DFT results

a Sc4Ru3Fe(100) slab (space group I4/mmm) (d_slab = 6.7 Å) was studied in r2SCAN, where its electronic DOS in a window of about ±0.2 eV centered on the Fermi energy equals 0.741 states/eV per atom, its DOS spin polarization near EF equals -27.39 % and its maximum local spin moment equals 3.119 μB.
ordered Sr0.5Ca0.5Ni2Sn (space group P-6m2) was studied in HSE06, where its electronic DOS in a window of about ±0.4 eV centered on the Fermi energy equals 0.437 states/eV per atom, its shear modulus (VRH average) equals 31.38 GPa, its E_VRH equals 81.45 GPa, its elastic constant C11 equals 167.7 GPa, its elastic constant C12 equals 78.81 GPa and its elastic constant C13 equals 20.91 GPa.